Simulation summary

Formula; Symmetry; Method; Remark; Energy of formation [eV per atom]
Li4MnPd5 intermetallic; P4/mmm, no. 123; r2SCAN; "not the ground state; doubtful: two programs disagree under PBEsol"; -0.4
WV3O8; Cmmm; r2SCAN; -; -2.6
GeTe5; Cmcm, no. 63; HSE06; doubtful: it includes the strain energy of another functional's geometry; 0.2
CsPF4; C2, no. 5; RPA@r²SCAN; -; -2.6
Hf5C4S; R-3m; SevenNet-0 (machine-learned potential); -; -1.2
NaBaHgBi intermetallic; F-43m, no. 216; PET-OMAD-S (machine-learned potential); -; -0.6
Zr2Hf4TaMoGe4; I4mm, no. 107; HSE06; -; -0.4
MgRePd6; I4mm; BEEF-vdW; doubtful: it includes the strain energy of another functional's geometry; -0.1
yttrium gadolinium scandium sulfide (Y2GdScS6); C2/m, no. 12; SevenNet-0 (machine-learned potential); -; -2.0
Au4CuZnGa2 intermetallic; P4/mmm, no. 123; r2SCAN; -; -0.1
platinum silver bromide (PtAgBr6); C2/m, no. 12; optB88-vdW; -; -0.7
ZrTa2Fe3 intermetallic; P4/mmm, no. 123; PBEsol; -; -0.2
Cd3SbI3; Pm, no. 6; r2SCAN; -; -0.6
CaCrRh2; P4/mmm; PBEsol; -; -0.1
AuAgCo2In2; P3m1; r2SCAN; -; 0.1
thallium bismuth selenide (Tl2Bi2Se5); P-3m1, no. 164; r2SCAN; doubtful: it includes the strain energy of another functional's geometry; -0.4
Co3Ru7 intermetallic; C2/m, no. 12; WC; doubtful: it includes the strain energy of another functional's geometry; 0.2
Cs2Rh2NiS4; Cm; PET-OMat-S (machine-learned potential); -; -0.7
hafnium gallium nitride (Hf3GaN2); Immm, no. 71; vdW-DF-cx; -; -1.3
Rh4NiCu5; P3m1; HSE06; doubtful: it includes the strain energy of another functional's geometry; 0.0
silver indium antimonide (Ag6InSb); I4/mmm, no. 139; SevenNet-0 (machine-learned potential); -; 0.0
InGe3O6H3; R3m; MACE-MPA-0 (machine-learned potential); doubtful: it relaxed to a cell whose proportions differ from the given one's by over 8%; -1.1
PdSiTe; Pca21, no. 29; PBEsol; -; -0.4
magnesium nickel silicide (Mg2Ni3Si); R-3m, no. 166; SCAN; doubtful: it includes the strain energy of another functional's geometry; -0.5
Ag2I4BrCl; Pm; BEEF-vdW; -; -0.4
MgZrIrIn intermetallic; F-43m, no. 216; RPA@r²SCAN; -; -0.5
YTiGe; I4/mmm; BEEF-vdW; -; -0.7
Sn2Hg2S3Te; R3m, no. 160; r2SCAN; -; -0.1
MgHg4S3Te2; R3m, no. 160; PET-OMat-S (machine-learned potential); -; -0.2
MnFe2SiGe; Pm; PET-OMat-S (machine-learned potential); -; -0.2
beryllium manganese sulfide (BeMnS2); I-42d, no. 122; HSE06; doubtful: it includes the strain energy of another functional's geometry; -1.1
W2MoSe2Te4; P3m1, no. 156; rev-vdW-DF2; -; -0.2